| Compound | Space group | Method | Formation energy [eV/atom] |
|---|---|---|---|
| MgCdHgZnO4 | Cm, no. 8 | r2SCAN meta-GGA | -1.5 |